First-principles data

1. bare Cu(111) slab, reaction Hf(NMe2)4 → Hf(NMe2)3* + NMe2* (Hf(NMe2)4 = tetrakis(dimethylamido)hafnium) at a full inhibitor layer of 3-hexyne (bound by hexyne → C6H9* + ½ H2; 2.7 per nm²), A = 1.48 nm² per cell: r²SCAN+rVV10 (remark: not checked against measurements) adsorbed-product state energy with respect to the isolated reactants 1.00 eV
2. H_i in low-density a-InGaZnO$_{4}$ (ρ = 5.53 g/cm³), number of atoms: 168, sample index: 6: DD-PBE0 + transition-state theory with r²SCAN prefactors (remark: a learned potential made the glass; the activation energy is too high, to judge by measurements) log10 diffusion coefficient (cm²/s) of the defect with charge +1 at T = 100 °C -19.9, log10 diffusion coefficient (cm²/s) of the defect with charge +1 at T = 200 °C -16.4, log10 diffusion coefficient (cm²/s) of the defect with charge +1 at T = 300 °C -14.0, log10 diffusion coefficient (cm²/s) of the defect with charge +1 at T = 400 °C -12.4
3. spinel Co$_{2}$CuS$_{4}$, r2SCAN-relaxed structure: HSE06 + Boltzmann transport with a constant relaxation time (remark: the same calculation in r2SCAN missed its lab check on Hall coefficients for a constant mean free path) ordinary low-field Hall coefficient R$_{H}$ at 295 K (negative for electrons) 8.03 ×10⁻¹⁰ m³/C
4. diamond cubic Si (Fd-3m), interstitial H next to interstitial O, in its lowest form at each charge: DFT-HSE06 Fermi level above E$_{V}$ at which the stable charge state changes between +1 and -1, for a hydrostatic volume change of -1.5% 0.675 eV, Fermi level above E$_{V}$ at which the stable charge state changes between +1 and -1, for a hydrostatic volume change of +1.5% 0.722 eV, ε(+1/-1) − E$_{VBM}$ at -2% (001) biaxial strain, lowest-energy orientation 0.570 eV, ε(+1/-1) − E$_{VBM}$ at +2% (001) biaxial strain, lowest-energy orientation 0.575 eV, CTL (+1/-1) from the valence band edge at -1% strain, [110] uniaxial loading, most favourable orientation 0.621 eV, CTL (+1/-1) from the valence band edge at +1% strain, [110] uniaxial loading, most favourable orientation 0.673 eV
5. rutile TiO$_{2}$ supercell (8 formula units) with 1 V substituting for Ti and 1 N for O, lowest-energy configuration in the search, zero-stress geometry, symmetry Cm: r²SCAN+rVV10 (remark: not checked against measurements) average V–ligand bond length 1.821 Å, shortest nearest-neighbour bond length at V sites 1.643 Å, ECoN(V) 4.3, Δr$_{max}$(V) from the ideal site 0.27 Å, average Ti–ligand bond length 1.949 Å, shortest nearest-neighbour bond length at Ti sites 1.842 Å
6. O absorbed interstitially just under the Si-terminated (111) surface of TiSi$_{2}$ (C54), axes a < b < c, the most weakly bound atom of an adsorbed layer of 4.4 O atoms/nm² (3 per cell), with the others left on the surface, most stable site 2.15 to 4.3 Å deep: rev-vdW-DF2 (remark: the clean surface is partly reconstructed) maximum host-atom displacement induced by all O atoms in the cell 1.01 Å, E$_{strain}$ of the host lattice (whole cell, due to all O atoms) 2.17 eV
7. the gas-phase ion-pair formation e⁻ + Fe(PF3)2 → Fe(PF3)⁺ + PF3⁻ + e⁻: r²SCAN-D4//ωB97X-D3(BJ) (remark: not checked against measurements) thermodynamic energy threshold E$_{thr}$ at 0 K 8.50 eV
8. WSi$_{2}$ (I4/mmm, #139), unsupported 0.45-nm-thick nanosheet with (110) faces, made, 2-monolayer film, J ∥ [1$\bar{1}$$\bar{1}$], 300 K: PBEsol on rescaled r²SCAN geometries (remark: not checked against measurements) ballistic conductance per width G/W at -0.2 eV relative to the Fermi level 5.50 G₀/nm, ballistic conductance per width G/W at -0.1 eV relative to the Fermi level 4.75 G₀/nm, ballistic conductance per width G/W at +0.1 eV relative to the Fermi level 5.36 G₀/nm, ballistic conductance per width G/W at +0.2 eV relative to the Fermi level 5.14 G₀/nm
9. SiO2 on Si(001) under 1.5% biaxial tension, Si dangling bond (backed by three Si) (charge 0; spin moment 1 μB; 0.9 Å into the Si from the interface; nearest its centre are Si at 0.0 Å, Si at 2.4 Å and Si at 2.4 Å) in a stack: PBEsol on HSE06 geometries (remark: atoms' shifts narrowly missed their lab check; one small model of the interface) defect-induced initial-state Si 2p core-level shift for one atom 0.0 Å from the defect center 0.26 eV, defect-induced Si 2p BE shift without final-state effects (mean of 3 atoms 2.4 Å from the defect center) 0.05 eV, defect-induced O 1s BE shift without final-state effects (mean of 2 atoms 3.4 Å from the defect center) 0.01 eV, defect-induced Si 2p BE shift without final-state effects (mean of 2 atoms 3.4 Å from the defect center) 0.03 eV, defect-induced initial-state O 1s core-level shift for one atom 3.7 Å from the defect center 0.02 eV, defect-induced Si 2p BE shift without final-state effects (mean of 2 atoms 3.8 Å from the defect center) 0.01 eV
10. NH$_{2}$/NH-terminated amorphous Si$_{3}$N$_{4}$ (4.3 NH$_{2}$/nm², 4.3 NH/nm²), reaction [C11H19O2]* + Mo(CO)6 → [C11H19O2]Mo(CO)5* + CO at a full inhibitor layer of 2,2,6,6-tetramethyl-3,5-heptanedione (enol) (bound by Hthd + NH2* → C11H19O2* + NH3; 1.7 per nm²), in-plane cell area 1.16 nm², pressure of the gas 10 Pa: transition-state theory on r²SCAN+rVV10 (remark: not checked against measurements; its edge-sharing tetrahedra may be unusually reactive; one patch of a glass that a learned potential made; the slab has a lower form; with estimated vibrations) Arrhenius parameter E$_{a}$ for the rate constant from the adsorbed state at 250 °C 1.98 eV, log10(A / s⁻¹) for the reaction from the adsorbed state at 250 °C 12.2, log10[k(250 °C)/s⁻¹] for the adsorbed precursor state reacting -6.9, lg(k$_{rev}$/s⁻¹), T = 250 °C 8.8, base-10 logarithm of the reactive sticking coefficient, 250 °C -20.3
11. ZrHfO$_{4}$ (Pc, #7), interstitial N (N$_\text{i}$), polar orthorhombic phase, Hf and Zr in alternate (001) planes, charge -1, on the O site with 2 Zr at 2.04 to 2.16 Å and 1 Hf at 2.13 Å, atom: N with 1 O at 1.48 Å, 2 Zr at 2.09 to 2.19 Å and 1 Hf at 2.15 Å, part of the defect: HSE06 ΔSCF on r²SCAN geometries (remark: such values missed their lab check) N 1s XPS chemical shift vs. N on the O site (q = -1) 2.29 eV
12. interstitial Cu inside the layer in free-standing monolayer 2H-MoTe2: r²SCAN+rVV10 (remark: not checked against measurements) formation enthalpy of the neutral defect with respect to fcc Cu 1.96 eV
13. Zr-doped SnO$_{2}$ (P42/mnm, 6.25% of Sn sites substituted, 1.7×10²¹ cm⁻³), neutral dopants arranged periodically, fixed undoped r2SCAN cell, without spin-orbit interaction: HSE06 on r²SCAN geometries (remark: not checked against measurements) folding-corrected conduction band slope dE/dk relative to the undoped band's, at the energy one electron per dopant would fill up to 0.98, spectral weight retained by the unfolded CB at the energy that one electron per dopant would fill it to 92 %, Zr character of the CB (at E$_{F}$ for 1 e⁻ per dopant) 0.8 %, host CB weight on the substitution site before doping (at E$_{F}$ for one electron per dopant) 3.3 %
14. unsupported (001) nanosheet comprising 4 cationic layers of t-ZrO$_{2}$ (P42/nmc), 2 O removed from each face of the 26 Å² slab cell with 2 F added for each one, indexed using cell edges of 3.6, 3.6 and 5.2 Å: HSE06 on r²SCAN+rVV10 geometries (remark: not checked against measurements) energy of the parent bulk crystal relative to the bulk monoclinic (P21/c) phase 95.3 meV per cation
15. bare Ru(0001) slab, bis(acetylacetonato)dicarbonylruthenium adsorbed on a full inhibitor layer of aniline (bound by aniline → C6H6N* + ½ H2; 1.9 per nm²), A = 1.57 nm² per cell: rev-vdW-DF2//r²SCAN+rVV10 (remark: not checked against measurements) molecular adsorption energy (negative if bound) -1.95 eV
16. wurtzite Ga0.75Sc0.25N with Gd on 4.17% of the cation sites, stress-free, one quasi-random Ga34Sc12Gd2N48 cell, uniform polarization reversal through the layered hexagonal structure: r²SCAN+rVV10 (remark: not checked against measurements) energy barrier for polarization reversal 249.8 meV per formula unit, energy of the switched state relative to the initial state, with the dopant sites unchanged 5.0 meV per formula unit
17. bare Mo(110) slab, reaction [C5H13O2Si]* + Hf(NMe2)4 → NMe2* + [C5H13O2Si]Hf(NMe2)3* (Hf(NMe2)4 = tetrakis(dimethylamido)hafnium) at a full inhibitor layer of trimethoxy(propyl)silane (bound by Si(nPr)(OMe)3 → SiC5H13O2* + CH2O* + ½ H2; 2.0 per nm²), in-plane cell area 1.54 nm², pressure of the gas 10 Pa: transition-state theory on r²SCAN+rVV10 (remark: not checked against measurements; a product has no bond to the surface, and might desorb; an unconfirmed saddle; other bonds change too; with estimated vibrations) log10(net TOF / s⁻¹) at 150 °C, without competing reactions -24.0, log10(net TOF / s⁻¹) at 250 °C, without competing reactions -20.6, log10(net TOF / s⁻¹) at 350 °C, without competing reactions -18.7
18. amorphous SiO$_{2}$ with 4.1 OH per 100 Å² of surface, reaction O-[C3H9Si]* + Ru(acac)3 → O-Ru(acac)2* + [C3H9Si]acac (Ru(acac)3 = tris(acetylacetonato)ruthenium) at a full inhibitor layer of (dimethylamino)trimethylsilane (bound by SiMe3(NMe2) + H* → SiC3H9* + C2H7N; 2.8 per nm²), less one molecule per cell,, A = 1.45 nm² per cell: optB88-vdW//r²SCAN+rVV10 (remark: not checked against measurements; a higher saddle may lie on the way; one patch of a glass that a learned potential made; the slab has a lower form) TS energy relative to separated reactants 2.16 eV
19. Cl atom elimination from SnH$_{3}$Cl upon gas-phase electron capture to leave the SnH$_{3}$⁻ anion: B2GP-PLYP-D3(BJ)//ωB97X-D3(BJ) (remark: not checked against measurements) thermodynamic energy threshold E$_{thr}$ at 0 K 2.10 eV
20. wurtzite-type GaN with gadolinium substituted on 16.7% of the cation sites, fully relaxed, single Ga$_{40}$Gd$_{8}$N$_{48}$ SQS: HSE06 on r²SCAN+rVV10 geometries (remark: this method missed its lab check; 4f levels left out) computed E$_{g}$ (counting any defect levels) 3.09 eV
21. vacancy of S beside a vacancy of S in the same plane in free-standing monolayer MoSSe (Janus 2H): DFT-HSE06 (remark: the same atoms are lower as another defect; not checked against measurements) binding energy of the complex for neutral pair from neutral constituents (energy cost of separating the pair) 0.04 eV
22. ZnEt2 adsorbed on fluorinated bixbyite Y2O3(111), with 3.1 bridging F per nm², coverage 0.52 per nm², intact: r²SCAN+rVV10 (remark: not checked against measurements) E$_{ads}$ (negative for stable adsorption) -1.38 eV
23. gaseous Fe(PH3)(CO)4, from the crystal with space group Cc, 2 formula units per primitive cell: rev-vdW-DF2 permanent electric dipole moment (μ) 4.02 D, lowest vibrational frequency in the harmonic approximation 33 cm-1, average Fe–C bond length 1.779 Å, average Fe–P bond length 2.199 Å
24. SiFI* → SiF* + I* step on ruthenium/silicon-terminated CsCl-type RuSi(110): RPBE//rev-vdW-DF2 (remark: not checked against measurements) reaction energy for separately adsorbed reactants and products -0.18 eV